Calculations on the (110) surface of antiperovskite Ca3SnO in Pm-3m with r²SCAN+rVV10 yield a surface energy γ of 1.08 J m⁻².
Calculations on the (110) surface plane of cubic cesium lead trifluoride in No. 221 with r2SCAN yield a surface energy γ of 0.10 J m⁻².
Calculations on the (110) surface plane of rhodium monoboride in No. 63 with r2SCAN yield a surface energy γ of 1.93 J m⁻².
With PBE, we obtain for the (111) surface plane of cubic Laves phase Ir2Sr a surface energy γ of 1.14 J m⁻².
With r2SCAN, we obtain for the (201) surface plane of MnWB in No. 62 a surface energy γ of 3.34 J m⁻².
Calculations on the (310) surface plane of Be2MgO3 in No. 36 with r2SCAN yield a surface energy γ of 1.44 J m⁻².
With PBE, we obtain for the (111) surface plane of C15 Ir2Sc a surface energy γ of 2.08 J m⁻².
With r2SCAN, we obtain for the (010) surface plane of Pt6Rh9Ti3H2 in No. 5 (alternate slab termination) a surface energy γ of 1.34 J m⁻².
Calculations on the (10-11) surface of LaIr3Ga2 in P6/mmm with r2SCAN yield a surface energy γ of 1.76 J m⁻².
With r2SCAN, we obtain for the (101) surface plane of TiNiSi-type RuScSi a surface energy γ of 1.53 J m⁻².
Calculations on the (0001) surface plane of NaCsBC3 in No. 166 (alternate slab termination) with r²SCAN+rVV10 yield a surface energy γ of 0.12 J m⁻².
Calculations on the (001) surface plane of Hf2Sb3Te in No. 129 with r²SCAN+rVV10 yield a surface energy γ of 0.53 J m⁻².